Calculated properties

The (010) surface of CaYCuS3 (space group Cmcm) (ending in Ca over 2 S, from the bulk band edges) was studied in DFT-r2SCAN, where its ionization energy equals 3.51 eV.

Within DFT-HSE06, the monoclinic Ba2 Cu3 S6 V1(110) surface (space group C2/c, No. 15) (terminated by S over S and Ba, from the bulk band edges) is found to have an ionization energy of 5.42 eV.

Within DFT-HSE06, the tetragonal As2 Cd1(100) surface (space group I4₁22, No. 98) (terminated by 2 As over As, from the bulk band edges) is found to have an ionization energy of 5.51 eV.

Within DFT-HSE06, the (210) surface of KSrPS4 (space group Pnma) (ending in K over S, from the bulk band edges) is found to have an ionization energy of 5.66 eV.

the monoclinic ordered Mg₀.₅Cd₀.₅Te(101) surface (space group Pm, No. 6) (terminated by CdTe (out of MgCdTe₂) over MgCdTe₂, from the bulk band edges) was studied in DFT-HSE06, where its ionization energy equals 5.28 eV.

Within r2SCAN+U, the (100) surface of BiNiO(AsO4) (space group P-1) (ending in BiO over O, from the bulk band edges) is found to have an ionization energy of 6.10 eV.

Within DFT-HSE06, the orthorhombic C2 Ni1 Sr1(100) surface (space group Amm2, No. 38) (terminated by half a layer of Sr over NiC₂, from the bulk band edges) is found to have an ionization energy of 2.00 eV.

The (111) surface of Ru2HfSi (space group Fm-3m) (ending in half a plane of Ru over Hf, from the bulk band edges) was studied in DFT-HSE06, where its ionization energy equals 3.38 eV.

Within r2SCAN+U, the orthorhombic Mn3 O10 Sr4(001) surface (space group Cmce, No. 64) (terminated by half a layer of O over SrMnO₂, from the bulk band edges) is found to have an ionization energy of 6.39 eV.

the monoclinic ordered BeGeAs₁.₅P₀.₅(110) surface (space group C2, No. 5) (terminated by half a layer of As over Be, As and Ge, from the bulk band edges) was studied in DFT-r2SCAN, where its ionization energy equals 4.61 eV.

Within r2SCAN+U, the triclinic Cu1 Ni9 O10(103̄) surface (space group P1̄, No. 2) (terminated by Cu1 Ni9 O10 over Cu1 Ni9 O10, from the bulk band edges) is found to have an ionization energy of 4.25 eV.

Within DFT-r2SCAN, the rhombohedral B6 Ba2 Ca1 O12(101̄10) surface (space group R3̄c, No. 167) (terminated by O over O and O, from the bulk band edges) is found to have an ionization energy of 6.78 eV.

Within DFT-r2SCAN, the tetragonal Ag1 Cs1 F3(101) surface (space group I4/mcm, No. 140) (terminated by half a layer of CsF over F, from the bulk band edges) is found to have an ionization energy of 5.88 eV.

Within DFT-r2SCAN, the orthorhombic O4 Pb3(010) surface (space group Pbam, No. 55) (terminated by Pb (out of PbO) over O (out of PbO) and O, from the bulk band edges) is found to have an ionization energy of 4.26 eV.

the orthorhombic Ag2 O3 Si1(011) surface (space group P2₁2₁2₁, No. 19) (terminated by half a layer of Ag over Ag, from the bulk band edges) was studied in DFT-HSE06, where its ionization energy equals 6.05 eV.

Within DFT-HSE06, the orthorhombic B1 O3 Y1(110) surface (space group Cmcm, No. 63) (terminated by O over B and Y₂BO₅, from the bulk band edges) is found to have an ionization energy of 7.21 eV.

Within DFT-HSE06, the trigonal Ge4 O9 Sr1(101̄0) surface (space group P321, No. 150) (terminated by GeO (out of GeO₂) over O (out of GeO₂) and O, from the bulk band edges) is found to have an ionization energy of 9.16 eV.

The (100) surface of K4Fe2O5 (space group P21/c) (ending in K over O, from the bulk band edges) was studied in DFT-HSE06, where its ionization energy equals 4.20 eV.

the orthorhombic ordered CdTe₀.₇₅Se₀.₂₅(100) surface (space group Pmm2, No. 25) (terminated by Cd₂Te₂ over Cd₂TeSe, from the bulk band edges) was studied in DFT-HSE06, where its ionization energy equals 5.82 eV.

Within r2SCAN+U, the (001) surface of SrZnNi(PO4)2 (space group P-1) (ending in Sr over O, from the bulk band edges) is found to have an ionization energy of 5.27 eV.

the tetragonal Be4 Cd1 Te5(001) surface (space group I4̄m2, No. 119) (terminated by half a layer of Cd over Te, from the bulk band edges) was studied in r2SCAN+rVV10, where its ionization energy equals 4.17 eV.

Within DFT-r2SCAN, the rhombohedral Ca1 O3 Zr1(0001) surface (space group R3̄, No. 148) (terminated by Ca over 3 O, from the bulk band edges) is found to have an ionization energy of 4.45 eV.

Within r2SCAN+rVV10, the cubic ordered CdTe₀.₂₅Se₀.₇₅(110) surface (space group P4̄3m, No. 215) (terminated by Cd₂TeSe over Cd₂Se₂, from the bulk band edges) is found to have an ionization energy of 5.87 eV.

the tetragonal B24 C1 Mg2(100) surface (space group P4̄n2, No. 118) (terminated by Mg₂C over 2 B, from the bulk band edges) was studied in DFT-HSE06, where its ionization energy equals 4.88 eV.